{"formula": "Al3Ni2", "sg": "P-3m1", "case": "C trapped at a vacancy of Ni, carbon with 4 Al in its first coordination shell", "xc": "PBEsol on rescaled r2SCAN geometries", "remark": "not checked against measurements", "vacancy trapping energy of interstitial carbon neglecting zero-point energy (positive when trapping is favorable) [eV]": 1.04, "zero-point-corrected vacancy binding energy E_bind of interstitial C (ZPE from r2SCAN, positive when binding is favorable) [eV]": 1.07}